First-principles data

formula & space group & functional & mean atomic volume [Å³/atom] \\
\hline
monoclinic SnHf$_3$Se$_6$Te$_2$ & P2/m & vdW-DF-C09 & 26.7 \\